Computed values

## Na$_{5}$LiSi$_{2}$O$_{7}$ [P1]
r2SCAN results
E$_{form}$: -2.40 eV/atom

## double perovskite barium lutetium tantalate
HSE06 results
theoretical minimum vertical gap between the valence and conduction bands: 5.05 eV

## K$_{3}$AuSn$_{4}$ [Pmmn]
r2SCAN results
E$_{form}$: -0.39 eV/atom

## ThZnGe [P63/mmc]
PBE results
ρ$_{calc}$: 9.39 g/cc
signed distance to the hull of all other phases (positive above): -59 meV atom⁻¹
E$_{coh}$: 4.32 eV/atom
density of states at the Fermi level: 0.23 per eV per atom

## TiCoGa [Pnma]
PBE results
shear modulus G: 30.7 GPa
modulus of elasticity in tension: 86 GPa

## Li2SiF6 [P21212]
HSE06 results
average volume per atom: 9.9 Å3/atom

## LaMg$_{3}$Sb$_{3}$ [R-3]
HSE06 results
theoretical minimum vertical gap between the valence and conduction bands: 1.75 eV

## RbSnF$_{3}$ [R3m]
DD-r²SCANH with spin-orbit coupling results
theoretical electronic band gap: 5.93 eV

## CoMn$_{3}$O$_{4}$ [I-42m]
r²SCAN+U results
average volume per atom: 12.9 Å3/atom

## trigonal Na2BaHfSi2O8 [No. 147]
HSE06 results
E$_{form}$: -2.93 eV/atom

## Fe$_{7}$Rh [Im-3m]
r2SCAN results
maximum local magnetic moment: 2.95 μ_B
μ$_{0M}$: 2.40 T
absolute value of the spin polarization at E$_{F}$: 69 %
energy of the lowest non-ferromagnetic order relative to the ferromagnetic state: 154 meV per magnetic atom

## K2LiCuH6 [Fm-3m]
r2SCAN results
average volume per atom: 11.5 Å3/atom

## SrNi$_{2}$SiP$_{3}$ [P4$_{2}$/mmc]
r2SCAN results
average volume per atom: 17.5 Å3/atom

## CsKCrI$_{4}$ [I-4m2]
r2SCAN results
net magnetization: 0.00 μB/atom

## LaBiMn$_{2}$O$_{6}$ [Cc], double counting: following, kelvin: 600
PBEsol+DMFT at 600 K results
magnetic-ion share of the DOS at whichever edge of that gap has the smaller share: 70 %

## Pd$_{3}$Sb [Cmcm]
r2SCAN results
E$_{form}$: -0.40 eV/atom

## TaRh$_{3}$B [Pm-3m]
r2SCAN results
average volume per atom: 13.4 Å3/atom

## Cu$_{2}$Be$_{3}$Se$_{4}$ [C2]
r2SCAN results
theoretical electronic band gap: 1.04 eV

## TiTc$_{2}$Al [Fm-3m]
r2SCAN results
ρ$_{calc}$: 7.83 g/cc
E$_{coh}$: 5.61 eV/atom
density of states at the Fermi level: 1.19 per eV per atom

## La$_{2}$CdMnO$_{6}$ [P2$_{1}$/c]
PBE results
net magnetization: 0.00 μB/atom

## KF$_{3}$ [R-3m]
r²SCAN+rVV10 results
shear modulus G: 16 GPa
modulus of elasticity in tension: 41 GPa

## iron dioxide (FeO$_{2}$) [I-42d]
r2SCAN results
net magnetization: 0.00 μB/atom

## SrMg$_{2}$Pd [Cmcm]
r2SCAN results
bulk modulus K: 38 GPa

## FeCoRuSi [F-43m]
PBE results
ρ$_{calc}$: 8.39 g/cc
signed distance to the hull of all other phases (positive above): 21 meV atom⁻¹
E$_{coh}$: 5.64 eV/atom
density of states at the Fermi level: 0.45 per eV per atom